Simulation summary

We ran r2SCAN on La2Pd3PtSn2 in P3m1 (remark: metallic, and in good metals electrons carry most of the heat) and found that its bulk-to-shear modulus ratio is 2.69, its longitudinal wave velocity is 3.78 km/s, its shear sound velocity is 1.88 km/s, its mean sound velocity vm is 2.11 km/s, its characteristic Debye temperature Θ is 224 K and its κL,min is 0.53 W m-1 K-1.
When CoTcCl6 in C2/m is calculated with r2SCAN+U+rVV10 shifted to the HSE06 gap, the direct optical absorption onset E_onset at 1 μm⁻¹ is 3.06 eV, the calculated absorption edge offset above Eg is 0.09 eV, the direct optical absorption onset E_onset at 10 μm⁻¹ is 3.25 eV, the α at 589 nm (direct transitions only) is 0.00 per μm and the photovoltaic efficiency limit of a 0.5 μm film from direct optical transitions is 4.0 %.
We ran r2SCAN on Cu3VSe2S2 in #35 and found that its number of electrons in occupied 3p states per S atom is 4.7 and its S 3p-band center vs. VBM (occupied states) is -4.02 eV.
We ran r2SCAN on La2RhGa2 in #12 and found that its average Bader volume of La is 24.5 Å³, its average Bader volume of Rh is 24.7 Å³ and its average Bader volume of Ga is 25.0 Å³.
We ran r2SCAN on Y2O(CN2)2 in #15 and found that its second-order elastic constant C11 is 200 GPa, its second-order elastic constant C12 is 78.1 GPa, its second-order elastic constant C13 is 80.0 GPa, its second-order elastic constant C22 is 199 GPa, its second-order elastic constant C23 is 75.8 GPa and its second-order elastic constant C33 is 216 GPa.
When Ba2ZnBiAs in #11 is calculated with r2SCAN with spin–orbit coupling, the r²SCAN bandgap including SOC is 0.38 eV.
When BaCo(CO3)F2 in #173 is calculated with HSE06, the calculated minimum direct energy gap is 5.10 eV.
When TaFeIrAl in #216 is calculated with r2SCAN, the largest local spin moment inside an integration sphere is 1.90 Bohr magnetons.
We ran r2SCAN on NaRhGeO4 in Imma and found that its second-order elastic constant C11 is 252 GPa, its second-order elastic constant C12 is 83.4 GPa, its second-order elastic constant C13 is 103 GPa, its second-order elastic constant C22 is 265 GPa, its second-order elastic constant C23 is 157 GPa and its second-order elastic constant C33 is 208 GPa.
When Rh2PtSn2 in #36 is calculated with r2SCAN, the modulus of elasticity in shear is 30.0 GPa, the E is 84.8 GPa, the Poisson's ratio (μ) is 0.41, the mass per unit volume is 12.4 g cm⁻³, the bulk modulus −V(∂P/∂V) is 156 GPa and the universal anisotropy is 4.7.
When Au14GaGe in Amm2 is calculated with r2SCAN, the number of electrons in occupied 4s states per Ge atom is 1.7, the DOS-weighted average of E − EF over occupied Ge 4s states is -8.02 eV, the number of electrons in occupied 4p states per Ge atom is 2.8 and the DOS-weighted average of E − EF over occupied Ge 4p states is -4.32 eV.
When Ca2MgBiN in #123 is calculated with HSE06, the calculated E_gap with SO coupling is 0.00 eV.
When LaGeI in #164 is calculated with r2SCAN+rVV10, the size of the Ge NMR quadrupolar coupling CQ is 55.1 MHz, the highest Ge NQR frequency is 9.19 MHz, the I-site Vzz is 0.75 ×10²¹ V/m², the asymmetry parameter η of the I EFG tensor is 0.00, the size of the I NMR quadrupolar coupling CQ is 12.6 MHz and the highest I NQR frequency is 3.77 MHz.
We ran r2SCAN on Sr11(CN2)2N6 in P42/mnm and found that its density of states effective mass for electrons is 0.47 m_0, its 300 K effective density of conduction-band states NC is 8e+18 cm⁻³, its energy difference between the first and second conduction bands is 0.38 eV, its hole effective mass mp* is 3.0 m_0, its mh* (DOS) is 4.9 m_0 and its effective density of states for holes at T = 300 K is 2.7e+20 cm⁻³.
When BaMgB2O5 in #5 is calculated with r2SCAN, the effective electron mass at 28° to the ab-plane normal is 0.46 m_0, the effective mass of electrons at an angle of 2° to [10−1] is 0.58 m_0 and the electron effective mass along [010] is 0.59 m_0.
When Sc4Hf3Zr2 in P3m1 is calculated with r2SCAN, the formation energy is 0.04 eV atom⁻¹.
We ran r2SCAN+rVV10 on (BrF4)(AsF6) in P-1 and found that its energy above the convex hull is 2 meV atom⁻¹, its cohesive energy Ec is 2.77 eV atom⁻¹ and its mass per unit volume is 3.24 g cm⁻³.
We ran r2SCAN on Bi2GaO5 in C2/c and found that its second-order elastic constant C11 is 146 GPa, its second-order elastic constant C12 is 74.4 GPa, its second-order elastic constant C13 is 74.7 GPa, its second-order elastic constant C22 is 154 GPa, its second-order elastic constant C23 is 51.2 GPa and its second-order elastic constant C33 is 118 GPa.
When AgRuTeO6 in #163 is calculated with HSE06, the calculated minimum direct energy gap is 1.06 eV.
We ran r2SCAN on Nb3CrMn2 in #123 and found that its average interband ε₂ between 800 and 2500 nm is 28.
When Zr3FeSi3 in C2/m is calculated with r2SCAN, the net magnetic moment μ is 0.00 μB per atom.
We ran r2SCAN on La3AgZn in Cmcm and found that its number of electrons in occupied 3d states per Zn atom is 9.9 and its DOS-weighted average of E − EF over occupied Zn 3d states is -7.15 eV.
When RaNiO2 in #63 is calculated with r2SCAN+U, the energy above the convex hull is 0.0 meV atom⁻¹, the mass per unit volume is 7.87 g cm⁻³ and the formation energy with SOC is -1.919 eV atom⁻¹.
We ran r2SCAN+rVV10 on Rb2OsI2Br4 in #69 and found that its shortest Os–Br bond length is 2.46 Å, its shortest Os–I bond length is 2.70 Å and its shortest Rb–Br bond length is 3.73 Å.